First-principles data

Within DFT-r2SCAN, Cs₂SnH₆ in Fm3̄m is found to have a volume of 19.8 Å^3/atom.
Within Boltzmann equation in PET-MAD, on a structure that the potential relaxed and DFT didn't, LuBiAl₂Mo₂O₁₂ in Pc (temperature: 300) is found to have an average κL at 300 K (MLIP, BTE) of 2.94 W/(m·K), a mean phonon thermal conductivity κph at 300 K for isotopically pure material (Boltzmann transport, machine-learned force field) of 2.95 W/(m·K), a mean ratio of phonon linewidth to phonon frequency at 300 K from the Boltzmann equation with MLIP force constants of 2.29 %, a wave-like tunneling fraction of κL at 300 K from the Boltzmann transport equation with a machine learning potential of 22.45 %, a relative contribution of four-phonon processes to the scattering of heat-carrying modes at 300 K, from the Boltzmann transport equation with a machine-learned potential of 5.3 % and a cutoff MFP giving half of the total lattice thermal conductivity at 300 K by the BTE with a machine-learned force field of 28.3 nm.
Nb2MoSe in P4/nmm (spin-orbit: if heavy) was studied in anisotropic Eliashberg theory in r2SCAN, where its anisotropic Migdal–Eliashberg critical temperature Tc (r²SCAN, SOC-corrected where applicable) equals 11.1 K.
Cs₃NaCuSiAs₃ in P6̄ was studied in r2SCAN with independent particles and HSE06's gap, where its polarization-dependent absorption edge shift equals 0.47 eV, its independent-particle electronic dielectric constant equals 7.51, its maximum theoretical power conversion efficiency (PCE) of a solar absorber layer 500 nm thick equals 26.2 % and its absorption coefficient at 589 nm equals 17.61 per μm.